{"compound": "pristine (0001) facet of α-phase Al2O3", "system": "Al atom (bonded to 3 N, and to 3 O of the surface) of intact adsorbed Al(NMe2)3, at a coverage of 0.73/nm²", "method": "PBEsol ΔSCF on r2SCAN+rVV10 geometries", "remark": "its lab check passed, but had no case like this; partly dissociated, with a bond stretched by over 18%", "XPS chemical shift of Al 2p3/2 from the substrate component [eV]": 1.07}
{"compound": "the aqueous oxidation of the Si-Si bond of SiH(OH)-Si on an edge of a ten-atom cage cut from silicon and capped with H, as on a (100) face (a cluster model of silicon) by H2O2 with HF", "system": "3 further explicit waters, etchant at 1 mol/L, its parts already together, multistep oxidation", "method": "PBE0-D3(BJ)/SMD//B3LYP-D4", "remark": "this method missed its lab check", "Gibbs energy of activation at 25 °C taken as the largest increase from the reactants or any preceding minimum [kJ mol⁻¹]": 67.2, "log10 k (Eyring, per bond, k in s⁻¹, 25 °C, 1 M preassociated etchant)": 1.0}
{"compound": "reaction Ru(C2H5)Cp(CO)2* + O* → Ru(C2H5)Cp(CO)* + CO2* on Ru(10-11)", "method": "r2SCAN+rVV10//rev-vdW-DF2", "remark": "the same calculation in rev-vdW-DF2 missed its lab check; the saddle is only one stage's, and another may be higher; the barrier may be far too high, as the path may not begin at the reactant's lowest pose; DFT didn't follow the whole path", "Ea relative to separately adsorbed reactants [eV]": 1.76}
{"compound": "2H-tungsten(IV) selenide", "space_group": "P63/mmc", "system": "point defect N_Se, total magnetization (μB): 1 for q = 0, 0 for q = -1", "method": "DFT-HSE06", "charge-state transition level (0/−) referenced to the VBM [eV]": 0.33, "charge-state transition level (0/−) under the CBM [eV]": 1.10}